Computed values

NaBa11Nd6Zn36 (Imm2)
functional: r2SCAN meta-GGA
formation enthalpy: -0.3 eV atom⁻¹

orthorhombic CsMnSe<sub>3</sub>Y (Cmcm, #63)
functional: r2SCAN+rVV10
formation enthalpy: -1.7 eV atom⁻¹

Y2O3 (R-3c)
functional: GGA-PBE
formation enthalpy: -3.5 eV atom⁻¹
lab value: Y2O3 (Ia-3): formation enthalpy = -1900 kJ/mol (298 K)

orthorhombic CeO<sub>7</sub>U<sub>2</sub> (Imm2, #44)
functional: r2SCAN+U
formation enthalpy: -3.4 eV atom⁻¹